{"compound": "clean W(110) vs. a-Si3N4, σ(NH2) = 4.3 nm⁻², σ(NH) = 4.3 nm⁻²", "system": "initial uptake of bis(cyclopentadienyl)dimethylhafnium after the inhibitor butanal (100 Pa; a layer with a one-molecule gap in each cell wherever it stays), precursor pressure of 10 Pa", "method": "transition-state theory on r2SCAN+rVV10 (no better than guessing on published processes)", "remark": "this method missed its lab check on sticking probabilities; first steps on ideal surfaces, not a film's selectivity; one patch of a glass that a learned potential made; the slab has a lower form; this approach missed its lab check on selectivity; uptake on W(110) is rough", "log10[uptake rate on W(110) / uptake rate on Si3N4] at 150 °C": 5.4, "log10[uptake rate on W(110) / uptake rate on Si3N4] at 250 °C": 4.5, "log10[uptake rate on W(110) / uptake rate on Si3N4] at 350 °C": 4.0}